formula, case, method, remark, result
a-InZnO (In:Zn = 1:1), "In atom (bonded to 6 O; 3.25 Å from the defect) at an O vacancy holding two H (charge 0; as two H on metals; the missing O was bonded to 3 In; nearest metals In at 1.9 Å, In at 2.3 Å, In at 2.4 Å, Zn at 3.2 Å and Zn at 3.3 Å)", r2SCAN meta-GGA, "such values missed their lab check, which had only other elements; a learned potential made the glass; includes a lasting rearrangement of the glass", quadrupole coupling constant C_Q of ¹¹⁵In 170 MHz; asymmetry ηQ of the quadrupole coupling tensor 0.77
reactant complex of the gas-phase abstraction Ru(dmbd)(CO)3 + O → Ru(CH3C(CH2)C(CH2)CH2)(CO)3 + OH, "triplet; dmbd: 2,3-dimethylbutadiene", ωB97M-V//ωB97X-D3(BJ), not checked against measurements, ΔH_298 with respect to the isolated reactants -95.6 kJ mol⁻¹